Calculated properties

| formula | space group | system | method | result |
|---|---|---|---|---|
| Fe4Pt5Ni | P4/mmm, #123 | substitutional manganese on the platinum site (site 3 of 3), x_Mn = 10% | MS-PBEl | DOS within ~0.4 eV of EF 0.795 states/eV per atom; spin polarization near the Fermi level -50.96 %; total spin moment ms of the cell 33.19 μ_B; max. atomic spin moment ms 3.771 μ_B |
| NbVAl2 | P4/mmm | neutral V vacancy, 32-atom cell | mBEEF | DOS within ~0.4 eV of EF 0.591 states/eV per atom |